Computed values

| Crystal | Space group | Case | Theory | Volume [A^3/atom] |
|---|---|---|---|---|
| As23 Mo1 Se24 Te12 | P1 | - | r²SCAN+rVV10 | 26.0 |
| Ag3 Be1 Ga1 O6 Sn1 | P6̄c2 | spin-restricted | r2SCAN | 11.9 |